Calculated properties

inverse spinel MgGa₂O₄ [Imma, No. 74], Heᵢ defect | DFT-r2SCAN (remark: in a cell of 14 atoms) | single-atom helium binding energy in the host: -1.57 eV | ΔV on adding one He atom: 3.2 Å3
YSbSe₃ [P2₁/m, No. 11] | r²SCAN+rVV10 | ρ: 5.24 g/cm³ | E_hull (compound itself excluded from the hull): 30 meV/atom | cohesive energy (E_coh): 4.26 eV/atom